Calculated properties

Ca6MgZrIr (P4/nmm) by DFT-r2SCAN => density 2.89 g/cm³, energy above competing phases 39 meV/atom, cohesive energy 3.20 eV/atom, states at Fermi level 0.83 per eV per atom
Sc3BC3 (Cmcm) by DFT-r2SCAN => density 3.50 g/cm³, energy above competing phases -5 meV/atom, cohesive energy 6.55 eV/atom, states at Fermi level 0.17 per eV per atom
marcasite RuP2 by DFT-r2SCAN => density 6.19 g/cm³, energy above competing phases -76 meV/atom, cohesive energy 5.05 eV/atom; vs experimental value: density = 6.256 g/cm³ (loellingite, 298 K)
GeSb2Te (R3m) by DFT-r2SCAN => density 5.78 g/cm³, energy above competing phases 37 meV/atom, cohesive energy 2.82 eV/atom
vanadium manganese aluminum silicide (VMn5Al2Si10) (C2) by DFT-r2SCAN => density 5.17 g/cm³, cohesive energy 4.39 eV/atom
yttrium zirconium oxide (Y3ZrO) (Pm-3m) by DFT-r2SCAN => density 5.32 g/cm³, energy above competing phases 127 meV/atom, cohesive energy 5.34 eV/atom, states at Fermi level 0.73 per eV per atom
BaAg9 (P-31m) by DFT-r2SCAN => density 8.16 g/cm³, energy above competing phases 91 meV/atom, cohesive energy 2.80 eV/atom, states at Fermi level 0.33 per eV per atom
SrCuPF (P4/nmm) by DFT-r2SCAN => density 4.88 g/cm³, energy above competing phases 35 meV/atom, cohesive energy 4.47 eV/atom, states at Fermi level 0.33 per eV per atom